DFT results

Task: estimate the vdW-DF-cx result for HfAl (P-6m2) (-1% uniaxial strain along [1-100]).
Answer: density of states within about 0.2 eV of the Fermi energy 1.072 states/eV per atom, Fermi velocity averaged over the Fermi surface 3.764 10⁵ m/s, E(ε) − E(0) 0.086 meV per atom and uniaxial stress (tension positive) -0.397 GPa